DFT results

* rhombohedral F6MnTi (R-3): r2SCAN+U shifted to the HSE06 gap refractive index at 589 nm (across c) 1.61, refractive index at 589 nm (along c) 1.62
* orthorhombic MgO (Ibam): r2SCAN shifted to the HSE06 gap refractive index at 589 nm (along a) 1.65, refractive index at 589 nm (along b) 1.64, refractive index at 589 nm (along c) 1.63 [experiment: MgO (Fm-3m): refractive index 1.74 (mean index), refractive index 1.7 (approximate)]
* tetragonal CaHfO3 (I4/mcm): r2SCAN shifted to the HSE06 gap refractive index at 589 nm (across c) 1.98, refractive index at 589 nm (along c) 2.01
* C10H10Cl6OZr (P-1): r2SCAN+rVV10 shifted to the HSE06 gap refractive index at 589 nm (at 46° from b) 1.74, refractive index at 589 nm (at 42° from a) 1.88, refractive index at 589 nm (at 12° from c) 1.98